Relaxed structures from a DFT study of the gas-phase protolysis MoH(O)2Cl + H2 → MoH2(O)2 + HCl

They can include metastable forms and fragments. Learned potentials proposed many of the starting structures.

The products' complex (1 Cl, 3 H, 1 Mo and 2 O atoms, singlet), relaxed in ωB97X-D3(BJ):
7
pbc="F F F"
Mo 0.659 -0.318 -0.171
Cl -1.613 1.085 -0.122
H 0.374 0.646 -1.56
O 2.129 0.252 0.377
O 0.806 -1.851 -0.815
H -2.164 0.795 1.004
H -0.192 -0.609 1.287
